WC predicts that tetragonal CHfNTi [P4/mmm, tetragonal] ((001) plane strained biaxially by +0.75%) has an average volume per atom of 11.0 Å³/atom.
MACE-MPA-0 (machine-learned potential) predicts that tetragonal Cs<sub>4</sub>H<sub>4</sub>NiPt [P4/mmm, tetragonal] (remark: without LO-TO splitting) has a highest-frequency Γ mode without LO–TO splitting of 1878 1/cm.
SevenNet-0 (machine-learned potential) predicts that monoclinic ordered SnGe<sub>0.5</sub>Si<sub>1.5</sub>N<sub>4</sub> [Pm, monoclinic] (-1.2% [001] uniaxial strain) has an E<sub>strained</sub> − E<sub>unstrained</sub> of 0.773 meV per atom and a σ (uniaxial, tension positive) of -1.538 GPa.
PBEsol gives hexagonal HfN<sub>2</sub>Ta [P-6m2, hexagonal] (6 GPa) an a of 2.997 Å, a length of lattice vector c of 5.478 Å, a ρ of 15.09 g/cm³, a ⟨d<sub>NN</sub>⟩ of 2.194 Å, a minimum first-shell coordination distance d<sub>min</sub> of Hf of 2.234 Å and a largest Hf–ligand distance in the first coordination shell of 2.234 Å.